Calculated properties

## gaseous Ru(Me-amd)(CO), name: carbonyl(N,N'-dimethylacetamidinato)ruthenium
binary-encounter-Bethe (BEB) theory on G0W0 levels//ωB97X-D3(BJ) results
remark: not checked against measurements
total electron-impact ionization cross section at 8 eV: 0.273 Å²
total electron-impact ionization cross section at 10 eV: 1.55 Å²
total electron-impact ionization cross section at 12 eV: 3.12 Å²
total electron-impact ionization cross section at 15 eV: 5.81 Å²
total electron-impact ionization cross section at 20 eV: 11.4 Å²
total electron-impact ionization cross section at 30 eV: 19.2 Å²